Simulation summary

compound  symmetry  case  functional  remark  result  expt.
RuPb2TaO6  Fm-3m  -1% biaxial strain in the (111) plane  PBE  -  density of states within about 0.2 eV of the Fermi energy 0.331 states/eV per atom; degree of spin polarisation around EF -80.75 %; maximum local spin moment 0.758 μB; strain-induced change in total energy 1.794 meV atom⁻¹; average in-plane normal stress (+ tensile, − compressive) -2.082 GPa  -
PbGe2C  R3m  -1.6% biaxial strain in the (11-20) plane  LAK  -  density of states within about 0.2 eV of the Fermi energy 0.056 states/eV per atom  -
GaBi  Pm-3m  -  LDA  -  density of states within about 0.2 eV of the Fermi energy 0.548 states/eV per atom  -
trigonal ReSnS2Se2  P3m1, no. 156  -  rev-vdW-DF2  -  density of states within about 0.2 eV of the Fermi energy 0.512 states/eV per atom  -
hexagonal TaC  P-62m, no. 189  -  LDA  -  density of states within about 0.2 eV of the Fermi energy 0.621 states/eV per atom; polycrystalline shear modulus in the Voigt-Reuss-Hill approximation 69.44 GPa; aggregate Young's modulus Y (VRH) 192.9 GPa; elastic tensor component C11 312.9 GPa; elastic tensor component C12 269.7 GPa; elastic tensor component C13 233.4 GPa  TaC (Fm-3m): shear modulus = 221 GPa, Young's modulus = 560 GPa
D023 ZrAl3  I4/mmm  -  LDA  -  density of states within about 0.2 eV of the Fermi energy 0.273 states/eV per atom  -
B2 RuAl  -  -  r2SCAN  -  density of states within about 0.2 eV of the Fermi energy 0.759 states/eV per atom; mean Fermi speed 5.806 10⁵ m/s  -
La2NiMnS6  Fm-3m  -  LDA  -  density of states within about 0.2 eV of the Fermi energy 0.339 states/eV per atom; degree of spin polarisation around EF -12.65 %; maximum local spin moment 2.755 μB  -
A-type Eu2O3  P-3m1  on the lattice of Pr2O3  PBEsol  -  density of states within about 0.2 eV of the Fermi energy 1.680 states/eV per atom; degree of spin polarisation around EF 100 %; maximum local spin moment 6.058 μB  -
orthorhombic PtAgPb  Imma, no. 74  -  PBEsol  -  density of states within about 0.2 eV of the Fermi energy 0.645 states/eV per atom  -
NaCl-type InTe  -  +1% biaxial strain in the (001) plane  LDA  -  density of states within about 0.2 eV of the Fermi energy 0.436 states/eV per atom; strain-induced change in total energy 1.505 meV atom⁻¹; average in-plane normal stress (+ tensile, − compressive) 1.009 GPa  -
Hf2SSe2Te  -  two-dimensional structure, on the lattice of Pt2SSe2Te  LDA  -  density of states within about 0.2 eV of the Fermi energy 0.137 states/eV per atom  -
YRh2Ge2  I4/mmm  -  r2SCAN  -  density of states within about 0.2 eV of the Fermi energy 0.433 states/eV per atom  -
trigonal CuGaOTe  P3m1, no. 156  -  PBE+U  -  density of states within about 0.2 eV of the Fermi energy 0.443 states/eV per atom; mean Fermi speed 4.640 10⁵ m/s  -
rhombohedral MgGePBi  R3m, no. 160  -  PBE  doubtful  density of states within about 0.2 eV of the Fermi energy 0.368 states/eV per atom  -
trigonal Na2CoFeO4  P-3m1, no. 164  -  PBEsol  doubtful  density of states within about 0.2 eV of the Fermi energy 0.327 states/eV per atom; degree of spin polarisation around EF -17.16 %  -